First-principles data

Calculations on Zn/Hf co-substituted wurtzite GaN with cation-site fractions of 8.33% Zn and 8.33% Hf (stress-free, one quasi-random Ga40Zn4Hf4N48 cell, single domain) with GGA-PBEsol (remark: the same calculation in r2SCAN+rVV10 missed its lab check) yield a piezoelectric constant d33 of 5.1 pm/V, a piezoelectric constant d31 of -2.3 pm/V, a piezoelectric constant d15 of -3.4 pm/V and a piezoelectric constant d33,f of a clamped film (along c) of 3.63 pm/V.
With HISS, we obtain for chlorine incorporated in place of oxygen in an amorphous oxide of In, Ga and Zn in the atomic ratio 10:1:1 (at an O site originally bonded to Ga at 1.86 Å, In at 2.18 Å, In at 2.24 Å, In at 2.28 Å, Fermi level at the conduction band minimum, against ½Cl2 and ½O2) (remark: a learned potential made the glass; not checked against measurements; one site in one model; the ion has left its site, so it's more like an interstitial near a neutral vacancy; includes a lasting rearrangement of the glass) a formation energy (charge -1) of 2.47 eV.
Calculations on the reaction SiCH2CHCH2* → CH2CHCH2* + Si* on Si-terminated PtSi(011) (axes b < a < c) with rev-vdW-DF2 yield a C-Si distance in the transition state (breaking bond) of 2.29 Å, a magnitude of the transition state's imaginary frequency (rigid slab) of 29 cm-1, a net Bader charge on the adsorbate in the transition state of -0.10 e and a zero-point correction to the forward barrier of -0.04 eV.
Calculations on the loss of one H atom from adsorbed CH3NCH to the Co/Si-terminated CoSi(100) surface, leaving CH3NC* and H* with r2SCAN+rVV10//rev-vdW-DF2 (remark: not checked against measurements; the slab's lower magnetic state isn't used) yield a reaction energy (each species adsorbed separately) of 0.30 eV.
Calculations on cobalt disilicide (space group Fm-3m, #225) (fluorite-type structure, in compression along [100], other stresses relaxed) with r²SCAN yield a strain energy (at 12% compressive strain) of 136.4 meV/atom.
Calculations on two H on one O site, (2H)_O, in amorphous InGaZnO4 with a low density of 5.24 g/cm³ with HSE (remark: a learned potential made the glass; not checked against measurements; the RPA puts such levels lower in energy) yield a standard deviation over sites of the transition level (+2/0) of 0.09 eV and a standard deviation over sites of the transition level (+2/0, after any downhill hop at each charge) of 0.28 eV.
Calculations on an isolated system of one neutral phosphorus atom and one neutral copper atom (lowest electronic state found, relative to the separate atoms) with scalar-relativistic MP2 (remark: not checked against measurements) yield an interaction energy (1.1 Å apart) of 35.34 eV, an interaction energy (1.2 Å apart) of 21.86 eV, an interaction energy (1.3 Å apart) of 13.04 eV, an interaction energy (1.4 Å apart) of 7.243 eV, an interaction energy (1.5 Å apart) of 3.425 eV and an interaction energy (1.6 Å apart) of 0.981 eV.
With PBEsol + Landauer transport, we obtain for the Cu/H/Cu sandwich with fcc (111) leads and an H coverage of 7.5 atoms/nm² (listed from the bottom up, close-packed rows parallel, the two leads aligned) (remark: the same calculation in r2SCAN missed its lab check on sharp joins of pure metals; an idealized interface) a specific resistance of 0.135 fΩ m², a mean electron reflection probability of 13.1 % and a Landauer conductance per area of 0.9688 ×10¹⁵ S/m².
Calculations on a Zn atom (bonded to 4 O at 1.94 to 2.04 Å) in a-In–Ga–Zn–O with cation ratio In:Ga:Zn = 2:1:2 (defect-free, quenched sample 4) with r²SCAN (remark: such values missed their lab check; a learned potential made the glass) yield a quadrupole coupling C_Q of ⁶⁷Zn of -16.4 MHz and a field-gradient asymmetry η of 0.62.
Calculations on a substitutional Ag impurity (Ag_Ru) in ruthenium (space group P6_3/mmc, #194) with LAK + defect scattering theory yield a residual resistivity in the dilute limit (averaged over directions) of 4.85 μΩ cm per at.%.
Calculations on a C atom (bonded to 3 H and C; one of 3 alike) of intact adsorbed NEt3 on monoclinic HfO2(-111) hydroxylated to 2.3 bridged and 2.3 terminal OH groups/nm² (coverage 0.76 per nm²) with r2SCAN on r2SCAN+rVV10 geometries yield a Bader charge of C (ground state) of 0.00 e, a Bader charge of C (with the core hole, counting its charge) of -1.11 e, an adsorbate's gain of Bader electrons with the core hole (which overstates the charge transfer) of 0.10 and a range of the initial-state C 1s shifts over the like atoms (highest less lowest) of 0.17 eV.
With RPBE//rev-vdW-DF2, we obtain for SiBr2N(CH3)2(a) → N(CH3)2(a) + SiBr2(a) on the Si-terminated (111) surface of TiSi2 with the C54 structure (remark: not checked against measurements) a reaction energy (each species adsorbed separately) of 0.32 eV.